We ran r2SCAN on CaMgAgEu in F-43m (remark: not the ground state) and found that its elastic stiffness constant C12 is 24.54 GPa, its elastic stiffness constant C44 is 19.09 GPa, its largest single-site spin moment (m_max) is 6.980 Bohr magnetons, its Poisson's ratio (Voigt–Reuss–Hill average) is 0.305, its vL (polycrystal) is 3.180 km s⁻¹ and its transverse sound velocity vt of the polycrystalline aggregate is 1.683 km s⁻¹.
We ran PBEsol on tetragonal MnNiCu2 in I4/mmm and found that its elastic stiffness constant C12 is 159.0 GPa, its elastic stiffness constant C13 is 139.3 GPa, its elastic stiffness constant C33 is 234.5 GPa, its elastic stiffness constant C44 is 107.5 GPa, its largest single-site spin moment (m_max) is 3.413 Bohr magnetons and its Poisson's ratio (Voigt–Reuss–Hill average) is 0.324.
When LaEuPo2 in P4/mmm is calculated with r2SCAN, the elastic stiffness constant C12 is 46.70 GPa, the elastic stiffness constant C13 is 8.55 GPa, the elastic stiffness constant C33 is 109.5 GPa, the elastic stiffness constant C44 is 13.05 GPa, the largest single-site spin moment (m_max) is 6.967 Bohr magnetons and the Poisson's ratio (Voigt–Reuss–Hill average) is 0.269.
We ran PBEsol on tetragonal AgRuAu2 in I-4m2 and found that its elastic stiffness constant C12 is 148.8 GPa, its elastic stiffness constant C13 is 162.6 GPa, its elastic stiffness constant C33 is 215.9 GPa, its elastic stiffness constant C44 is 76.18 GPa, its largest single-site spin moment (m_max) is 1.454 Bohr magnetons and its Poisson's ratio (Voigt–Reuss–Hill average) is 0.372.
When cubic MnCoPtAl in F-43m is calculated with PBEsol, the elastic stiffness constant C12 is 173.1 GPa, the elastic stiffness constant C44 is 125.4 GPa, the largest single-site spin moment (m_max) is 3.386 Bohr magnetons, the Poisson's ratio (Voigt–Reuss–Hill average) is 0.319, the vL (polycrystal) is 5.402 km s⁻¹ and the transverse sound velocity vt of the polycrystalline aggregate is 2.784 km s⁻¹.
We ran PBEsol on cubic Co2MnIn in Fm-3m and found that its elastic stiffness constant C12 is 157.3 GPa, its elastic stiffness constant C44 is 112.3 GPa, its largest single-site spin moment (m_max) is 2.888 Bohr magnetons, its Poisson's ratio (Voigt–Reuss–Hill average) is 0.326, its vL (polycrystal) is 5.427 km s⁻¹ and its transverse sound velocity vt of the polycrystalline aggregate is 2.755 km s⁻¹.
When cubic CrAu3 in Pm-3m is calculated with PBEsol, the elastic stiffness constant C12 is 147.9 GPa, the elastic stiffness constant C44 is 38.14 GPa, the largest single-site spin moment (m_max) is 3.836 Bohr magnetons, the Poisson's ratio (Voigt–Reuss–Hill average) is 0.423, the vL (polycrystal) is 3.441 km s⁻¹ and the transverse sound velocity vt of the polycrystalline aggregate is 1.256 km s⁻¹.
When tetragonal HfRh2Co in P4/mmm is calculated with PBEsol, the elastic stiffness constant C12 is 159.7 GPa, the elastic stiffness constant C13 is 191.8 GPa, the elastic stiffness constant C33 is 342.8 GPa, the elastic stiffness constant C44 is 151.7 GPa, the largest single-site spin moment (m_max) is 0.477 Bohr magnetons and the Poisson's ratio (Voigt–Reuss–Hill average) is 0.287.
We ran PBEsol on cubic VCu3 in Pm-3m and found that its elastic stiffness constant C12 is 136.9 GPa, its elastic stiffness constant C44 is 79.08 GPa, its largest single-site spin moment (m_max) is 2.081 Bohr magnetons, its Poisson's ratio (Voigt–Reuss–Hill average) is 0.351, its vL (polycrystal) is 5.227 km s⁻¹ and its transverse sound velocity vt of the polycrystalline aggregate is 2.504 km s⁻¹.
When Nb2FeMn in Fm-3m is calculated with PBEsol, the elastic stiffness constant C12 is 163.0 GPa, the elastic stiffness constant C44 is 63.13 GPa, the largest single-site spin moment (m_max) is 1.019 Bohr magnetons, the Poisson's ratio (Voigt–Reuss–Hill average) is 0.352, the vL (polycrystal) is 6.072 km s⁻¹ and the transverse sound velocity vt of the polycrystalline aggregate is 2.905 km s⁻¹.
We ran N12 on tetragonal Zr2Co in I4/mmm and found that its elastic stiffness constant C12 is 82.04 GPa, its elastic stiffness constant C13 is 88.54 GPa, its elastic stiffness constant C33 is 174.7 GPa, its elastic stiffness constant C44 is 31.57 GPa, its largest single-site spin moment (m_max) is 0.547 Bohr magnetons and its Poisson's ratio (Voigt–Reuss–Hill average) is 0.360.
We ran PBEsol on Mn2FeSi in F-43m (remark: not the ground state; doubtful) and found that its elastic stiffness constant C12 is 188.2 GPa, its elastic stiffness constant C44 is 184.8 GPa, its largest single-site spin moment (m_max) is 2.208 Bohr magnetons, its Poisson's ratio (Voigt–Reuss–Hill average) is 0.261, its vL (polycrystal) is 7.693 km s⁻¹ and its transverse sound velocity vt of the polycrystalline aggregate is 4.373 km s⁻¹.
We ran r2SCAN on tetragonal MoFe2Rh in I4/mmm (remark: doubtful) and found that its elastic stiffness constant C12 is 201.5 GPa, its elastic stiffness constant C13 is 175.3 GPa, its elastic stiffness constant C33 is 237.8 GPa, its elastic stiffness constant C44 is 106.3 GPa, its largest single-site spin moment (m_max) is 2.683 Bohr magnetons and its Poisson's ratio (Voigt–Reuss–Hill average) is 0.358.
When cubic MnRuCoAl in F-43m is calculated with PBEsol, the elastic stiffness constant C12 is 199.6 GPa, the elastic stiffness constant C44 is 156.6 GPa, the largest single-site spin moment (m_max) is 2.530 Bohr magnetons, the Poisson's ratio (Voigt–Reuss–Hill average) is 0.324, the vL (polycrystal) is 6.442 km s⁻¹ and the transverse sound velocity vt of the polycrystalline aggregate is 3.288 km s⁻¹.
We ran PBEsol on rhombohedral NiCoS2 in R-3m and found that its elastic stiffness constant C12 is 72.62 GPa, its elastic stiffness constant C13 is 101.6 GPa, its elastic stiffness constant C33 is 410.5 GPa, its elastic stiffness constant C44 is 25.37 GPa, its largest single-site spin moment (m_max) is 0.531 Bohr magnetons and its Poisson's ratio (Voigt–Reuss–Hill average) is 0.363.
We ran PBEsol on L12 Ni3Pd in Pm-3m and found that its elastic stiffness constant C12 is 176.5 GPa, its elastic stiffness constant C44 is 130.8 GPa, its largest single-site spin moment (m_max) is 0.733 Bohr magnetons, its Poisson's ratio (Voigt–Reuss–Hill average) is 0.305, its vL (polycrystal) is 5.864 km s⁻¹ and its transverse sound velocity vt of the polycrystalline aggregate is 3.105 km s⁻¹.